Simulation summary

* ZnMoN2 (P63mc), face: (0 0 1): r2SCAN, with faces that a learned potential relaxed and DFT didn't 5 nm particle formation energy from slabs optimized with a machine learning potential rather than DFT -0.224 eV per atom